triclinic magnesium beryllium hydride (MgBe$_{2}$H$_{6}$) (space group P-1) was studied in r2SCAN, where its E$_{f}$ equals -0.1 eV atom⁻¹. Within r2SCAN+rVV10, rhombohedral calcium magnesium manganese phosphide (Ca$_{2}$MgMn$_{6}$P$_{6}$) (space group R-3) is found to have a ρ$_{calc}$ of 3.69 g/cm³, an energy above the convex hull of competing phases of 19 meV per atom and a cohesive energy (E$_{coh}$) of 4.09 eV atom⁻¹.